Computed values

With rev-vdW-DF2, we obtain for a cluster of 3 Mn atoms on the bare InP(110) surface (most stable structure located, not reacted with the substrate) (remark: the same calculation in r2SCAN+rVV10 missed its lab check; an atom lies within the surface; includes a change of depth between the clusters; the intact adatom is only metastable; rests on an intact structure that is metastable against reacting with the surface; the flat form isn't level) an adatom detachment energy (one atom, final state an isolated adatom) of 0.99 eV.